Calculated properties

RPBE run on F diffusion along the Σ7 (321)[-111] symmetric tilt grain boundary in bcc Mo (remark: the same calculation in r2SCAN missed its lab check) finished: activation energy including any defect formation (along [-111]) = 0.41 eV, activation energy including any defect formation (along [1-45]) = 2.39 eV, activation energy in the easiest direction minus the bulk's = -0.30 eV, activation energy in the easiest direction minus the bulk's, plus the segregation energy = -2.70 eV
LAK on r²SCAN geometries run on amorphous phase of In-Ga-Zn-O with 1:1:4 cation stoichiometry, Zn atom (bonded to 4 O; 3.00 Å from the defect) at an O vacancy (charge 0; the missing O was bonded to 3 Zn; nearest metals Zn at 1.6 Å, Zn at 1.7 Å, Zn at 2.1 Å, Zn at 3.0 Å and Zn at 3.0 Å) (remark: such values missed their lab check; a learned potential made the glass) finished: quadrupole coupling C_Q of ⁶⁷Zn = 17.8 MHz
HSE06//r²SCAN+rVV10 run on AlN(0001) surface with 3/4 ML NH₂ and 1/4 ML NH₃ atop Al, after substitution of Br for 9.0 NH₂ per nm², 1.00 nm² supercell (remark: a rebuilt layer, which a real surface needn't reach; the polar slab has an unscreened field) finished: lowest unoccupied level of the slab's upper half (relative to vacuum) = -3.71 eV
LAK on r²SCAN geometries run on non-crystalline In-Zn oxide of metal composition In:Zn = 1:3, O atom (bonded to 3 In and 1 Zn; 3.97 Å from the defect) at an O vacancy holding one H (charge -1; as H on metal; the missing O was bonded to 2 In and 1 Zn; nearest metals Zn at 1.9 Å, In at 2.1 Å, In at 2.2 Å, Zn at 2.6 Å and Zn at 2.9 Å) (remark: such values missed their lab check; a learned potential made the glass; it may ionize in a larger cell; metals trap two of the electrons, and in HSE06 such forms are almost never as stable as charge +1) finished: quadrupole coupling C_Q of ¹⁷O = -1.49 MHz
r²SCAN+rVV10 run on Ge(110):H (1 H per top Ge), etch step (*Ge)(*GeH)2GeH + Cl2(g) → (*Ge)(*GeH)GeHCl + *GeHCl (Cl2 breaking the Ge-Ge chain bond), cell area 1.36 nm² finished: zero-point correction to the reaction energy (from the separated reactants to the product) = 0.06 eV
LAK on r²SCAN geometries run on amorphous phase of In-Ga-Zn-O with 2:1:1 cation stoichiometry, In atom (bonded to 6 O; 2.69 Å from the defect) at interstitial H (charge -1; as a hydroxyl; nearest metals Zn at 2.6 Å, Ga at 2.7 Å, In at 2.7 Å, In at 2.7 Å and Zn at 3.1 Å) (remark: such values missed their lab check, which had only other elements; a learned potential made the glass; it may ionize in a larger cell; metals trap two of the electrons, and in HSE06 such forms are almost never as stable as charge +1) finished: quadrupole coupling C_Q of ¹¹⁵In = 200 MHz
r²SCAN+rVV10 run on amorphous-phase GeSe₂, reaction Ge-Se + HCl → Ge-Cl + H-Se of one molecule with one Ge-Se bond, for one 2.44 Å Ge–Se bond chosen for its low-energy transition state, attacked Ge coordinated by 2 Se, leaving Se by 2 Ge, Ge–Se–Ge angle 94° (remark: a learned potential made the glass; the attacked bond doesn't fully break) finished: zero-point correction to the transition-state energy (relative to the free gas and the empty glass) = -0.04 eV, zero-point correction to the reaction energy (from the free gas and the empty glass) = 0.04 eV
TASK on r²SCAN geometries run on CdSe:Br (wurtzite, P6₃mc) with Br replacing 2.78% of the Se atoms (4.9×10²⁰ cm⁻³), periodic doping, neutral charge state, lattice vectors held at pristine r2SCAN+rVV10 values, SOC off (remark: not checked against measurements) finished: number of free electrons per dopant = 1
r²SCAN + one-dimensional multiphonon theory with HSE06 coupling run on β-Ga₂O₃ (C2/m, no. 12), (Vac_O + Al_Ga) complex, Ga site with 6 O neighbours at a mean 2.00 Å and O site with 4 Ga neighbours at a mean 2.01 Å, magnetic moment 0 μ_B at q = +2 and 1 μ_B at q = +1, metastable configuration at q = +1 (remark: one charge is never the lowest (negative U); it has rearranged away from the named sites; the pair isn't bound at some charges; from an extrapolated curve; near or past the s-wave limit, so it only shows fast capture; such values missed their lab check badly, and real capture can be far faster) finished: direct multiphonon capture cross-section at 300 K (electron capture at charge +2) = 5.5e-14 cm²
r²SCAN+rVV10//rev-vdW-DF2 run on SiH₃CH₃* → CH₃* + SiH₃* step on Si-terminated tetragonal-phase MoSi₂(112) at an Cl pre-coverage of 8.1 nm⁻², supercell area of 1.24 nm² (remark: the same calculation in rev-vdW-DF2 missed its lab check on clean surfaces' barriers; the layer has a lower arrangement that the search missed; the surface itself rearranges; the layer rearranges into a higher form than its reference, and a lower one may exist; may include a further rebuilding of the surface) finished: energy of the transition state relative to the gas-phase reactant = 2.34 eV, energy of the transition state less that on the clean surface, both relative to the gas = 1.40 eV
LDA run on m-phase HfO₂ (P21/c) containing lanthanum at 6.25% and tantalum at 6.25% of all cations, epitaxially strained to the (001) plane of the polar phase at 0% biaxial strain, in its own lowest-energy orientation, single Hf₂₈La₂Ta₂O₆₄ SQS (remark: not checked against measurements) finished: energy relative to the polar Pca21 film = -23.4 meV per formula unit
HSE06 ΔSCF on r²SCAN geometries run on 4H-CSi, (Si_C + Si_C) complex, 4H polytype, charge +2, on the C site with 4 Si at 1.88 to 1.90 Å, atom: C with 4 Si at 1.89 to 1.92 Å, 3.3 Å from the defect (remark: such values missed their lab check) finished: core-level C 1s binding-energy shift (relative to the same site in the perfect crystal) = 1.01 eV, core-level C 1s binding-energy shift (relative to the mean over C's sites in the perfect crystal) = 0.98 eV
TASK run on near-interface copper interstitial in SiO₂/Si(001) model 2, 2.7 Å into the Si from interface 1, bonded to 1 O + 6 Si at charge +1, bonded to 1 O + 1 Si at charge -1 (remark: one site in one model; a metastable level in HSE06; includes a wider rearrangement of the stack; its depth differs with its charge) finished: transition level above valence band of Si (0/-1) = 0.65 eV
PBEsol on rescaled r²SCAN geometries run on Ru (P6₃/mmc, no. 194), interstitial O paired with Cl sitting off-centre in the Ru vacancy, 96 atoms in the defect-free supercell (remark: not checked against measurements; may include binding to the vacancy beside Cl; the interaction reaches far, so further shells and periodic images may matter; only an order of magnitude, with no vibrational entropy) finished: log10 of the equilibrium pairing constant (the pairs' concentration over the product of the lone atoms', all per host atom, in dilute solution at 100 °C) = 20.0, log10 of the equilibrium pairing constant (the pairs' concentration over the product of the lone atoms', all per host atom, in dilute solution at 400 °C) = 10.9
r²SCAN run on amorphous phase of In-Ga-Zn-O with 1:4:1 cation stoichiometry, pristine (remark: such values missed their lab check; a learned potential made the glass) finished: mean size of the quadrupole coupling C_Q of ¹⁷O (mean over 8 quenched samples) = 4.56 MHz, mean size of the quadrupole coupling C_Q of ¹⁷O (lowest of 8 quenched samples) = 4.30 MHz, mean size of the quadrupole coupling C_Q of ¹⁷O (highest of 8 quenched samples) = 4.87 MHz, scatter (1σ) of the mean size of the quadrupole coupling C_Q of ¹⁷O (over 8 quenched samples) = 0.18 MHz, mean size of the quadrupole coupling C_Q of ⁶⁷Zn (mean over 8 quenched samples) = 23.1 MHz, mean size of the quadrupole coupling C_Q of ⁶⁷Zn (lowest of 8 quenched samples) = 18.5 MHz
HSE06 on r²SCAN geometries run on non-crystalline Ga-Zn oxide of metal composition Ga:Zn = 2:1, H atom (neighbours Zn at 1.66 Å (which has 4 O), Ga at 1.69 Å (3 O); nearest O at 2.60 and 2.60 Å) at interstitial H (charge -1; as H on metal; nearest metals Zn at 1.7 Å, Ga at 1.7 Å, Ga at 3.2 Å, Ga at 3.3 Å and Ga at 3.4 Å) (remark: such values missed their lab check, which had only other elements; a learned potential made the glass; usually not the lowest form at this charge; includes a lasting rearrangement of the glass) finished: quadrupole coupling C_Q of ²H = 0.068 MHz, field-gradient asymmetry η = 0.45
RPBE on r²SCAN geometries run on NNb₂ (P3̄1m, no. 162), Liᵢ defect (remark: not checked against measurements) finished: solution energy (against bulk Li) = 3.66 eV
DD-PBE0 on HSE06 geometries run on monoclinic O₂Zr (P2₁/c, no. 14), (Cl_O + Al_Zr) complex, charge +1, spin 1/2, on the O site with 3 Zr at a mean 2.09 Å, about C1 symmetry, nucleus: O with 1 Al at 1.97 Å and 3 Zr at 2.18 to 2.60 Å, 2.65 Å from the atom with the most spin (remark: this charge is never the stable one; the sign means little, as η is near 1) finished: quadrupole coupling eQVzz/h of ¹⁷O = 1.51 MHz
r²SCAN+rVV10 run on clean NiSi(010) (Pnma setting, b the shortest axis), surface Ni atom (bonded to 5 Si, and to I of the adsorbate; level with the adsorbate-free surface's top heavy atom) beside intact adsorbed SiI4, surface concentration Γ = 0.89 nm⁻² (remark: the thin slab distorts; the surface is metastable, as it has a lower form; partly dissociated, with a bond stretched by over 18%; at best metastable, as a reacted form is lower) finished: shortest bond length Ni-Si = 2.32 Å, longest bond length Ni-Si = 2.51 Å, bond length Ni-I (to the adsorbate) = 2.73 Å
r²SCAN molecular dynamics run on reconstructed bare m-HfO₂ (001), with O swapped for 2 Br at 0.9 nm⁻², recoil ejection of HfBr from the surface, kick along the outward normal to the group HfBr as a whole with ligands that it shared with its neighbours, which has 4 Hf-O and 1 Hf-Br bonds to the surface and whose Hf lies 1.93 Å below the highest atom, 1.06 nm² cell at 0 K, one trajectory after a recoil of 22.05 eV, the departing fragment being the kicked atoms with any ligands that hung on them, less any that have broken away finished: rise of the departing fragment (at 14.1 fs) = 0.56 Å, rise of the departing fragment (at 27.67 fs) = 1.07 Å, rise of the departing fragment (at 41.62 fs) = 1.55 Å, rise of the departing fragment (at 58.37 fs) = 2.07 Å, rise of the departing fragment (at 74.09 fs) = 2.50 Å, rise of the departing fragment (at 94.82 fs) = 3.01 Å
HSE06 run on a Si vacancy near the interface of SiO2 on the polar faces of 4H-SiC, 0.7 Å into the 4H-SiC from interface 1, the Si face, (0001), of 4H-SiC against SiO2 (remark: one site in one model; shallow levels aren't counted; the defect moves or rebonds away from this site; includes a wider rearrangement of the stack) finished: stable charge with the Fermi level at the VBM of 4H-SiC = 2 e, stable charge with the Fermi level at the CBM of 4H-SiC = -3 e
LAK on r²SCAN geometries run on heavily zirconium-doped GaN (P63mc, 2.78% of the gallium replaced, 1.2×10²¹ dopant atoms/cm³), periodic dopants in the neutral charge state, lattice vectors of the r2SCAN-relaxed undoped host, spin-orbit effects omitted (remark: not checked against measurements) finished: mean energy of the second-lowest Zr d level in the conduction band (above the valence band edge) = 4.92 eV, bottom of the second-lowest Zr d level in the conduction band (above the valence band edge) = 4.68 eV, top of the second-lowest Zr d level in the conduction band (above the valence band edge) = 5.26 eV, filling of the second-lowest Zr d level in the conduction band = 0.0 %, share on Zr of the second-lowest Zr d level in the conduction band = 38 %
DD-PBE0 on HSE06 geometries run on alpha-Al₂O₃, (Cuᵢ + Ca_Al) complex, charge -1, spin 1/2, about C3 symmetry, nucleus: Cu with 6 O at 2.10 to 2.24 Å and 1 Al at 2.14 Å, part of the defect, 2.14 Å from the atom with the most spin (remark: transition-metal guests' couplings missed their lab check; this charge is never the stable one; much of the isotropic part may be the PAW potential's error; the orbital term is left out, and may be large) finished: isotropic ⁶³Cu hyperfine coupling a = 1950 MHz
HSE06 run on hafnon (HfO₄Si), Sb_Hf defect, charge -2, spin 1/2, about D2d symmetry, nucleus: Hf with 8 O at 2.03 to 2.39 Å, 3.64 Å from the atom with the most spin, mean of 4 alike (remark: this charge is never the stable one; the isotropic part lacks core polarization) finished: isotropic ¹⁷⁷Hf hyperfine coupling a = -4.25 MHz, axial ¹⁷⁷Hf hyperfine coupling b (A∥ = a + 2b) = -0.65 MHz
binary-encounter-Bethe (BEB) theory on Hartree-Fock orbitals with an ωB97M-V threshold run on gaseous SbMe2, name: dimethylantimony (remark: this method missed its lab check) finished: peak total electron-impact ionization cross section = 11.1 Å²
DD-PBE0 on HSE06 geometries run on B1 MgO, Sc_Mg defect, charge 0, spin 1/2, about D4h symmetry, nucleus: Mg with 6 O at 2.10 to 2.11 Å, 2.98 Å from the atom with the most spin, mean of 4 alike (remark: the isotropic part lacks core polarization) finished: isotropic ²⁵Mg hyperfine coupling a = 0.80 MHz, axial ²⁵Mg hyperfine coupling b (A∥ = a + 2b) = -0.23 MHz
optB88-vdW//rev-vdW-DF2 run on reaction Al(CH3CH(CH2)CH3)(dmap)* → Al(CH3CH(CH2)CH3)* + dmap* on Al/Cu-terminated η2-CuAl(001) (axes b < c < a), dmap: 1-dimethylamino-2-propoxide (remark: the same calculation in rev-vdW-DF2 missed its lab check; DFT didn't follow the whole path) finished: activation barrier from the adsorbed reactant = 1.41 eV
rev-vdW-DF2 run on elementary step Rh(acac)(CO)₂* → Rh(CH₃C(O)CHC(CH₂)O)(CO)₂* + H* on CH₃-precovered Rh(111) (6.4 CH₃/nm²), 1.57 nm² cell, acac: acetylacetonate (remark: this method missed its lab check on clean surfaces' barriers; the barrier may be too high, as the path starts above the reactants' lowest state; any barrier to entering the layer is left out) finished: energy of the transition state relative to the gas-phase reactant = -1.23 eV
harmonic transition-state theory on optB88-vdW//rev-vdW-DF2 run on the reaction SiHCl3* → SiCl3* + H* on Si-terminated PtSi(011) (axes b < a < c) precovered with 17.7 Pt per nm², 1.58 nm² cell (remark: the same calculation in rev-vdW-DF2 missed its lab check on clean surfaces' barriers; the saddle is mainly another motion than the bond's breaking; may be too fast, as any rise to the separated fragments isn't counted) finished: log10 of the reaction probability per collision from the gas (300 °C) = 0.0
optB88-vdW on rev-vdW-DF2 geometries run on bare (100) surface of TiN, ordered monolayer of the phosphonic acid C6H6F9O3P (R-PO(OH)2 → RPO3H* + ½ H2, R = 1H,1H,2H,2H-perfluorohexyl) (remark: this kind of calculation missed its lab check) finished: packing density with the lowest energy per molecule (out of 2.8, 3.2 and 3.74) = 3.74 molecules/nm²
HSE06 run on diamond cubic Si, (Hᵢ + Pd_Si) complex, lowest formation energy configuration for each q (remark: the spin is unsure) finished: transition level above the valence band top at a hydrostatic volume change of -1.5% (0/-1) = 0.805 eV, transition level above the valence band top at a hydrostatic volume change of +1.5% (0/-1) = 0.828 eV, transition level above the valence band top at -2% biaxial strain in the (001) plane in the most favourable orientation (0/-1) = 0.716 eV, transition level above the valence band top at -1% strain under uniaxial stress along [110] in the most favourable orientation (0/-1) = 0.718 eV, transition level above the valence band top at +1% strain under uniaxial stress along [110] in the most favourable orientation (0/-1) = 0.805 eV
rev-vdW-DF2 run on reaction Co(iPr-amd)2* → Co(CH3CH(CH3)NC(CH2)NCH(CH3)CH3)(iPr-amd)* + H* on Co/Si-terminated CoSi2(110), iPr-amd: N,N'-diisopropylacetamidinate (remark: this method missed its lab check; the barrier may be far too high, as the path may not begin at the reactant's lowest pose) finished: activation barrier from the adsorbed reactant = 0.56 eV, energy of the transition state relative to the gas-phase reactant = -2.19 eV